Computed values

## thermal ALD of TiSi2 on Si-terminated C49-TiSi2(021) (axes a < c < b) from TiCpCl3, then SiHCl3, then H2, doses: 10 Pa for 2 s then 100 Pa for 10 s then 100 Pa for 10 s, with 5 s purges
a mean-field microkinetic model on rev-vdW-DF2 (worse than guessing on published processes) results
remark: this model missed its lab check; the model has no sink for the precursor's carbon, so any that stays limits growth; some by-products' volatility is assumed; saturation is unsure, as dense layers rebuild the surface; etching, with solid SiC favoured; that may be false, as this functional puts deposition too far uphill
net Si deposition per ALD cycle at 300 °C: -0.62 atoms/nm²
net Ti deposition per ALD cycle at 300 °C: -0.31 atoms/nm²
net Si deposition per ALD cycle at 400 °C: -1.3 atoms/nm²
net Ti deposition per ALD cycle at 400 °C: -0.63 atoms/nm²

## thermal ALD of ZrSi2 on Si-terminated ZrSi2(021) (axes c < a < b) from Zr(N(CH3)2)3Cp, then Si2Cl6, then H2, doses: 10 Pa for 2 s then 100 Pa for 10 s then 100 Pa for 10 s, with 5 s purges
a mean-field microkinetic model on RPBE//rev-vdW-DF2 (worse than guessing on published processes) results
remark: this model missed its lab check; the model has no sink for the precursor's carbon, so any that stays limits growth; no growth of ZrSi2; that may be false, as this functional puts deposition too far uphill
net Si deposition per ALD cycle at 400 °C: 0.00 atoms/nm²
net Zr deposition per ALD cycle at 400 °C: 0.00 atoms/nm²